Compound & Space group & System & Method & Lattice constant a [Å] & Lattice constant c [Å] & Density [g/cm³] & Mean distance to the nearest neighbour [Å] \\
\hline
Zr$_{2}$MnIr$_{2}$CuAl$_{2}$ & P-4m2 & P-4m2 ordered phase, 33% dissimilar pairs & r2SCAN & 4.326 & 6.461 & 10.15 & 2.673 \\